- unpassivated MgO(100) surface, ligand transfer O* + WOF4 → O-WOF3* + F*, which hands F to a top Mg atom (originally bonded to 5 O), 1.41 nm² slab cell: r2SCAN+rVV10 (remark: the saddle may be that of another motion) F-Mg separation at the saddle point (bond formed in the reaction) 1.89 Å, W-O separation at the saddle point (bond formed in the reaction) 1.86 Å, interatomic W-F distance in the activated complex (bond cleaved by the reaction) 3.69 Å, ω_imag at the TS, lower bound on its absolute value 109 1/cm
- 2H-MoTe2 [P63/mmc], interstitial Ru: DD-RSH-CAM (remark: a lower state may be missing; less sure for a partly filled d or f shell; this method missed its lab check) (+/0) defect level above the top of the valence band 0.33 eV, (+/0) defect level below the bottom of the conduction band 0.81 eV, (0/-) defect level above the top of the valence band 0.81 eV, (0/-) defect level below the bottom of the conduction band 0.33 eV
- amorphous In-Ga-Zn oxide (In:Ga:Zn = 2:1:1), O atom (bonded to 3 In and 1 Ga; 2.48 Å from the defect) at an O vacancy with one H 3.4 Å away (charge -1; as H on metal; the missing O was bonded to 3 In and 1 Zn; the metals nearest to the vacant site are Ga at 1.6 Å, In at 1.7 Å, In at 2.4 Å, Zn at 3.0 Å and In at 3.6 Å): HSE06 on r2SCAN geometries (remark: such values missed their lab check; a learned potential made the glass; metals trap two of the electrons, and in HSE06 such forms are almost never as stable as charge +1) oxygen-17 quadrupolar coupling C_Q 3.63 MHz
- Ru(0001) with no preadsorbed species, band of the C-C stretch of CH3 bonded to C (2 modes per cell) at the reacting site before the step ZnEt* → Zn* + Et* (earlier: ZnEt2 dissociates at its bond to Et), 1.0 nm² per periodic cell: r2SCAN+rVV10 (remark: such values missed their lab check in r2SCAN+rVV10) intensity-weighted centroid of the harmonic frequencies 993 1/cm
- reaction Rh(hfac)(CO)2(g) + 10/3 O3(g) + 5/2 H2(g) → Rh(s) + 7 CO2(g) + 6 HF(g), hfac: hexafluoroacetylacetonate: rev-vdW-DF2 (remark: this method missed its lab check, putting depositions too far uphill) ΔEel for the reaction -28.84 eV, free energy of reaction, ΔGr, at 200 °C and a partial pressure of 1 bar for each gas -32.74 eV, free energy of reaction, ΔGr, at 300 °C and a partial pressure of 1 bar for each gas -33.63 eV, free energy of reaction, ΔGr, at 400 °C and a partial pressure of 1 bar for each gas -34.50 eV
- subsurface interstitial B under the Al-terminated NiAl(100) surface, 1.5 B atoms/nm², most stable site up to 2.15 Å deep: r2SCAN+rVV10 on rescaled rev-vdW-DF2 geometries (remark: the same calculation in rev-vdW-DF2 missed its lab check on pure metals; the clean slab may be magnetic; a host atom moved far off its site; metastable, as a structure with a displaced host atom lies lower) E_abs(B) vs. BH₃(g) − 3/2 H₂(g) (exothermic if < 0) 1.10 eV
- diamond cubic Si, substitutional Zn impurity paired with F in an interstitial position, N↑ − N↓ equivalent to 2 μB at q = +1 and 1 μB at q = 0: HSE06 (remark: the spin is unsure) generalised configuration coordinate offset ΔQ between the +1 and 0 charge states 3.05 amu^½ Å, largest atomic displacement between the +1 and 0 charge states 0.48 Å
- amorphous oxide of Ga and Zn in the atomic ratio 1:5, H atom (neighbours Ga at 1.71 Å (which has 3 O), Zn at 1.83 Å (3 O), Zn at 2.23 Å (4 O); nearest O at 2.40 and 2.59 Å) at an O vacancy holding one H (charge -1; as H on metal; the missing O was bonded to 2 Ga and 1 Zn; nearest metals Ga at 1.4 Å, Ga at 1.6 Å, Zn at 1.7 Å, Zn at 3.2 Å and Zn at 3.3 Å): r²SCAN (remark: such values missed their lab check, which had only other elements; a learned potential made the glass; it may ionize in a larger cell; metals trap two of the electrons, and in HSE06 such forms are almost never as stable as charge +1) ²H NMR quadrupolar coupling parameter C_Q 0.033 MHz, EFG tensor asymmetry 0.57